VMnNi$_{6}$ in Pmm2 | GGA-PBEsol | density of states within about 0.2 eV of the Fermi level 0.855 states/eV per atom | spin polarisation near the Fermi level 6.41 % | largest spin moment on one atom 2.867 μB
tetragonal SnO | PBE+D3(BJ) | density of states within about 0.2 eV of the Fermi level 0.041 states/eV per atom